We ran DFT-HSE06 on a Si vacancy close to the SiO2/4H-SiC interface, SiO2 covering both polar faces of the 4H-SiC (depth 3.2 Å in the 4H-SiC, SiO2 on Si-face (0001), interface 1) (remark: one site in one model; this method missed its lab check) and found that its ε(-1/-2) − E_VBM, 4H-SiC is 2.12 eV and its ε(-2/-3) − E_VBM, 4H-SiC is 2.75 eV.
We ran DFT-r2SCAN on SiC in P63mc (4H polytype, in shear on (10-10) along [0001], other stresses relaxed) and found that its ΔV/V0 at shear strain γ = 21% is -0.3 %, its ΔV/V0 at shear strain γ = 24.5% is -0.4 %, its ΔV/V0 at shear strain γ = 28% is -0.4 % and its ΔV/V0 at shear strain γ = 29.8% is -0.1 %.
When Ga single atom on free-standing 1L h-BN with a four-atom vacancy cluster (one N plus three neighbours) whose 6 rim atoms are substituted by O (relaxed adsorption geometry) is calculated with r²SCAN+rVV10, the atoms-in-molecules (AIM) charge on Ga is 0.10 e, the Hirshfeld magnetic moment of Ga is 0.76 μB, the total spin moment of the cell is 1 μB, the closest Ga–O distance is 2.89 Å and the closest Ga–B distance is 3.04 Å.
When the etch step (*CH2)2(*O)SiF + H(g) → (*CH2)(*O)SiHF + *CH2• (H• breaking the Si-C back bond, from the Si side; CH2 in place of two of the site's O neighbours) on SiO2(101) (α-cristobalite) with a surface hydroxyl density of 4.9 nm⁻² in the form of single silanols (lateral cell area of 1.63 nm²) is calculated with r²SCAN+rVV10, the interatomic Si-H distance in the activated complex (bond made by the reaction) is 1.60 Å, the silicon-carbon distance in the transition-state geometry, for the bond that breaks is 2.08 Å and the ω_imag at the TS, lower bound on its absolute value is 151 cm-1.
When dissociative electron attachment to gas-phase BHCl2 yielding BCl2⁻ + H is calculated with ωB97M-V//ωB97X-D3(BJ) (remark: not checked against measurements), the thermodynamic threshold (T = 0 K) is 3.08 eV.
We ran CCSD(T)//ωB97X-D3(BJ) on dissociative ionization of gas-phase NiO2 by electron impact to give NiO⁺ + O + 2e⁻ (remark: not checked against measurements; a ground state's spin is unsure) and found that its thermodynamic threshold (T = 0 K) is 11.85 eV.
We ran r²SCAN+rVV10//rev-vdW-DF2 on AlH3Cl(ads) on Cu(111) (remark: the same calculation in rev-vdW-DF2 missed its lab check; some starts fell apart, so it may be short-lived) and found that its formation energy, ΔE_form, using solid Al, HCl gas and H2 gas as references is -2.45 eV.
We ran HSE06 on r²SCAN geometries on an O atom (bonded to 4 In; 2.60 Å from the defect) at interstitial H (charge -1; as H on metal; nearest metals In at 1.9 Å, In at 2.0 Å, In at 2.8 Å, In at 2.8 Å and In at 3.3 Å) in amorphous In2O3 (remark: such values missed their lab check; a learned potential made the glass; usually not the lowest form at this charge) and found that its nuclear quadrupole coupling constant C_Q of ¹⁷O is -2.08 MHz.
When the reaction OCH2CF3(g) + e⁻ → CF3⁻(g) + HCHO⁺(g) + e⁻ (parent molecule: 2,2,2-trifluoroethoxyl radical) is calculated with ωB97M-V//ωB97X-D3(BJ) (remark: not checked against measurements), the thermodynamic threshold (T = 0 K) is 9.81 eV.
When gallium mononitride in P6_3mc (hexagonal wurtzite, compressive loading parallel to [0001], cell otherwise free to deform) is calculated with DFT-r2SCAN, the lowest phonon frequency at 12% compressive strain (small-supercell wavevectors, translational modes excluded, negative if imaginary) is 3.60 THz.
When AlEt3 adsorbed on bare Ti(0001) (coverage 0.84 per nm², intact) is calculated with vdW-DF2 (remark: the same calculation in r2SCAN+rVV10 missed its lab check; counts from the monomer, though the vapour can be largely dimers; at best metastable, as a reacted form is lower in r2SCAN+rVV10), the adsorption energy E_ads (negative = exothermic) is -1.40 eV.
When the reactant adduct in the vapor-phase protolysis step MoO2Cl2 + N2H4 → MoO2(NH2NH)Cl + HCl (spin singlet) is calculated with ωB97X-D3(BJ), the interatomic distance R(Mo-Cl) for the bond cleaved during the reaction is 2.34 Å, the Mayer bond order for the molybdenum–chlorine bond that undergoes cleavage in the reaction is 0.90, the interatomic distance R(H-N) for the bond cleaved during the reaction is 1.02 Å, the Mayer bond order for the hydrogen–nitrogen bond that undergoes cleavage in the reaction is 0.95, the separation of the molybdenum and nitrogen atoms between which the reaction forms a bond is 2.26 Å and the Mayer bond order (MBO) of the Mo–N bond created during the reaction is 0.53.
When the aqueous cleavage of the Si-N bond of Si(OSi(OH)3)(OH)2-NHSiH3 (a cluster model of nitride with silica on it) by OH⁻ (3 added explicit waters, c(etchant) = 1 mol/L, along the associative path) is calculated with PBE0-D3(BJ)/SMD//B3LYP-D4 (remark: this method missed its lab check; the change with temperature is unreliable; ωB97M-V's Si-N barriers are far below those from measured etch rates), the log₁₀(k_TST/s⁻¹) per bond (80 °C, [etchant] = 1 M) is 3.6.
We ran ωB97M-V/SMD//B3LYP-D4 with 12 explicit outer waters on aqueous [SbF3(OH)3]⁻ (octahedral, singlet) and found that its net intrinsic atomic orbital charge of the outer-sphere water molecules is -0.13 e.
We ran HSE06 on r²SCAN+rVV10 geometries on an unsupported (001) nanosheet of 6 cation layers taken from the Pbcn polymorph of TiO2 (isostructural with α-PbO2) (bare slab, Miller indices for a 4.5 × 5.5 × 4.9 Å cell) (remark: this method missed its lab check; the k-mesh can miss a band edge) and found that its IP (bulk VBM, average of both sides) is 8.14 eV.
We ran DFT-r2SCAN on an O atom (bonded to 1 In and 2 Ga; 2.86 Å from the defect) at an O vacancy (charge +2; the missing O was bonded to 2 In, 1 Ga and 1 Zn; nearest metals Ga at 2.1 Å, In at 2.3 Å, Zn at 2.5 Å, In at 2.7 Å and Ga at 3.6 Å) in amorphous In-Ga-Zn-O (In:Ga:Zn = 1:3:2) (remark: not checked against measurements; a learned potential made the glass; includes a lasting rearrangement of the glass; without the cell's charged background, about 0.2 eV higher per unit of positive charge; with the core hole its sign may differ) and found that its ΔEB(O 1s, initial state) with respect to the pristine-film O average is -0.14 eV and its initial-state chemical shift of the O 1s XPS binding energy from the same atom's defect-free value is -0.31 eV.